Al2AsN in Cm, (010) surface, 5.4 Å film | DFT (PBEsol) | electron affinity: 3.69 eV
WSeS in C2/m, sheet, 3 layers | PBE+D3(BJ) | electron affinity: 3.86 eV
(001) perovskite MgGeO3 surface in Pnma, t_film = 5.0 Å | WC | electron affinity: 3.85 eV